Computed values

| crystal | space group | case | theory | result |
|---|---|---|---|---|
| ScZr3C | Pm-3m | - | r²SCAN | mass density 5.497 g/cm^3; nearest-neighbor distance averaged over all atoms 2.512 Å; length of lattice vector a 4.640 Å; C-site bond length averaged over the 6 nearest neighbours 2.320 Å |
| lithium copper aluminum oxide (LiCuAl$_2$O$_4$) | R-3m | superlattice with 1/1 periodicity | HSE | mass density 3.983 g/cm^3; nearest-neighbor distance averaged over all atoms 1.832 Å; length of lattice vector a 2.858 Å; lattice constant c 33.32 Å; average distance d$_{avg}$ from Cu to the 2 nearest atoms 1.866 Å; average distance d$_{avg}$ from Li to the 2 nearest atoms 1.747 Å |
| Sc$_4$As$_3$Te | Cmmm | - | r²SCAN | mass density 5.098 g/cm^3; nearest-neighbor distance averaged over all atoms 2.734 Å; length of lattice vector a 7.911 Å; b-axis lattice constant 11.15 Å; lattice constant c 3.932 Å; Te-site bond length averaged over the 6 nearest neighbours 2.898 Å |
| CaAlNO | Pmc2$_1$ | - | r²SCAN | mass density 3.028 g/cm^3; nearest-neighbor distance averaged over all atoms 1.939 Å; length of lattice vector a 3.300 Å; b-axis lattice constant 6.271 Å; lattice constant c 5.145 Å; Ca-site bond length averaged over the 4 nearest neighbours 2.329 Å |
| aluminum tantalum germanide (AlTaGe) | P4/nmm | - | r²SCAN | mass density 8.884 g/cm^3; nearest-neighbor distance averaged over all atoms 2.593 Å; length of lattice vector a 4.043 Å; lattice constant c 6.417 Å; Al-site bond length averaged over the 9 nearest neighbours 2.815 Å |
| GaAl$_2$PSb$_2$ | P3m1 | - | GGA-PBEsol | mass density 4.250 g/cm^3; nearest-neighbor distance averaged over all atoms 2.510 Å; length of lattice vector a 4.184 Å; lattice constant c 10.26 Å; Sb-site bond length averaged over the 4 nearest neighbours 2.615 Å |
| sodium actinium lutetium sulfide (Na$_2$AcLuS$_4$) | P2/m | - | HSE | mass density 4.838 g/cm^3; nearest-neighbor distance averaged over all atoms 2.825 Å; length of lattice vector a 7.101 Å; b-axis lattice constant 4.123 Å; lattice constant c 7.177 Å; conventional unit cell angle β 109.8 degrees |
| CaLa2CuAl3Ge2 | Amm2 | - | r²SCAN | mass density 5.105 g/cm^3; nearest-neighbor distance averaged over all atoms 2.825 Å; length of lattice vector a 4.368 Å; b-axis lattice constant 12.43 Å; lattice constant c 7.280 Å; Cu-site bond length averaged over the 9 nearest neighbours 2.795 Å |